First-principles data

## low-density a-InGaZnO4 (ρ = 5.53 g/cm³), O atom (bonded to 3 Ga; 2.44 Å from the defect) at an O vacancy holding one H (charge +1; as H on metal; the missing O was bonded to 1 In, 1 Ga and 1 Zn; nearest metals Ga at 1.7 Å, Zn at 2.0 Å, In at 2.3 Å, Ga at 2.8 Å and Ga at 3.3 Å)
r²SCAN results
remark: not checked against measurements; a learned potential made the glass; includes a lasting rearrangement of the glass; without the cell's charged background, about 0.2 eV higher per unit of positive charge; with the core hole its sign may differ
O 1s XPS binding energy shift (initial-state approximation) referenced to the mean of all O sites in the defect-free film: 1.26 eV
O 1s binding energy shift without final-state effects, relative to the same atom in the absence of the defect: 0.40 eV

## amorphous indium gallium zinc oxide with an atomic ratio of In:Ga:Zn = 4:1:1, O atom (bonded to 3 In and 1 Zn; 3.70 Å from the defect) at an O vacancy holding one H (charge -1; as H on metal; the missing O was bonded to 3 In and 1 Zn; nearest metals Zn at 1.6 Å, In at 2.1 Å, In at 2.2 Å, In at 3.6 Å and In at 3.7 Å)
r²SCAN results
remark: not checked against measurements; a learned potential made the glass; it may ionize in a larger cell; metals trap two of the electrons, and in HSE06 such forms are almost never as stable as charge +1; includes a lasting rearrangement of the glass; without the cell's charged background, about 0.2 eV higher per unit of positive charge; with the core hole its sign may differ
O 1s XPS binding energy shift (initial-state approximation) referenced to the mean of all O sites in the defect-free film: 0.02 eV
O 1s binding energy shift without final-state effects, relative to the same atom in the absence of the defect: -0.41 eV

## amorphous indium gallium zinc oxide with an atomic ratio of In:Ga:Zn = 2:1:3, O atom (bonded to 2 In and 2 Zn; 2.63 Å from the defect) at interstitial H (charge -1; as H on metal; nearest metals In at 1.8 Å, In at 2.5 Å, In at 2.9 Å, In at 3.2 Å and Zn at 3.3 Å)
r²SCAN results
remark: not checked against measurements; a learned potential made the glass; usually not the lowest form at this charge; without the cell's charged background, about 0.2 eV higher per unit of positive charge; with the core hole its sign may differ
O 1s XPS binding energy shift (initial-state approximation) referenced to the mean of all O sites in the defect-free film: -0.05 eV
O 1s binding energy shift without final-state effects, relative to the same atom in the absence of the defect: -0.13 eV

## amorphous In-Zn-O with In:Zn = 2:1, O atom (bonded to 2 In and 2 Zn; 3.77 Å from the defect) at interstitial H (charge -1; as a hydroxyl; nearest metals In at 2.3 Å, Zn at 2.3 Å, In at 2.4 Å, In at 2.5 Å and In at 2.9 Å)
r²SCAN results
remark: not checked against measurements; a learned potential made the glass; it may ionize in a larger cell; metals trap two of the electrons, and in HSE06 such forms are almost never as stable as charge +1; includes a lasting rearrangement of the glass; without the cell's charged background, about 0.2 eV higher per unit of positive charge; with the core hole its sign may differ
O 1s XPS binding energy shift (initial-state approximation) referenced to the mean of all O sites in the defect-free film: -0.24 eV
O 1s binding energy shift without final-state effects, relative to the same atom in the absence of the defect: 0.03 eV

## amorphous indium gallium zinc oxide with an atomic ratio of In:Ga:Zn = 1:2:1, O atom (bonded to 2 In and 1 Zn; 3.05 Å from the defect) at an O vacancy (charge +2; the missing O was bonded to 1 Ga and 3 Zn; nearest metals Zn at 2.2 Å, Zn at 2.4 Å, Ga at 2.7 Å, Zn at 2.9 Å and In at 3.5 Å)
r²SCAN results
remark: not checked against measurements; a learned potential made the glass; without the cell's charged background, about 0.2 eV higher per unit of positive charge; with the core hole its sign may differ
O 1s XPS binding energy shift (initial-state approximation) referenced to the mean of all O sites in the defect-free film: 0.38 eV
O 1s binding energy shift without final-state effects, relative to the same atom in the absence of the defect: 0.42 eV

## amorphous In-Ga oxide (In:Ga = 2:1), O atom (bonded to 2 In and 1 Ga; 3.71 Å from the defect) at interstitial H (charge +1; as a hydroxyl; nearest metals Ga at 2.4 Å, In at 2.7 Å, Ga at 2.8 Å, Ga at 3.0 Å and In at 3.2 Å)
r²SCAN results
remark: not checked against measurements; a learned potential made the glass; without the cell's charged background, about 0.2 eV higher per unit of positive charge; with the core hole its sign may differ
O 1s XPS binding energy shift (initial-state approximation) referenced to the mean of all O sites in the defect-free film: -0.08 eV
O 1s binding energy shift without final-state effects, relative to the same atom in the absence of the defect: -0.04 eV

## amorphous indium gallium zinc oxide with an atomic ratio of In:Ga:Zn = 2:1:1, O atom (bonded to 2 In and 2 Ga; to 2 In and 1 Ga without the defect; 2.78 Å from the defect) at an O vacancy holding one H (charge -1; as H on metal; the missing O was bonded to 2 In and 2 Zn; nearest metals Zn at 1.5 Å, Zn at 2.1 Å, In at 2.5 Å, In at 2.5 Å and In at 2.9 Å)
r²SCAN results
remark: not checked against measurements; a learned potential made the glass; it may ionize in a larger cell; metals trap two of the electrons, and in HSE06 such forms are almost never as stable as charge +1; includes a lasting rearrangement of the glass; without the cell's charged background, about 0.2 eV higher per unit of positive charge; with the core hole its sign may differ
O 1s XPS binding energy shift (initial-state approximation) referenced to the mean of all O sites in the defect-free film: 0.13 eV
O 1s binding energy shift without final-state effects, relative to the same atom in the absence of the defect: 0.37 eV

## amorphous indium gallium zinc oxide with an atomic ratio of In:Ga:Zn = 4:2:3, O atom (bonded to 3 In; to 4 In without the defect; 2.15 Å from the defect) at interstitial H (charge -1; as a hydroxyl; nearest metals Zn at 2.4 Å, In at 2.6 Å, In at 2.6 Å, In at 3.0 Å and In at 3.0 Å)
r²SCAN results
remark: not checked against measurements; a learned potential made the glass; it may ionize in a larger cell; metals trap two of the electrons, and in HSE06 such forms are almost never as stable as charge +1; includes a lasting rearrangement of the glass; without the cell's charged background, about 0.2 eV higher per unit of positive charge; with the core hole its sign may differ
O 1s XPS binding energy shift (initial-state approximation) referenced to the mean of all O sites in the defect-free film: -0.64 eV
O 1s binding energy shift without final-state effects, relative to the same atom in the absence of the defect: -0.57 eV